Calculated properties

We ran r2SCAN on Rh₂ZnGa [Pmma] and found that its product of resistivity and electron mean free path along the least favourable axis is 14.0 ×10⁻¹⁶ Ω m².
When Ca₄GaAl₃ [Pmm2] is calculated with r2SCAN, the product of resistivity and electron mean free path along the least favourable axis is 46.1 ×10⁻¹⁶ Ω m².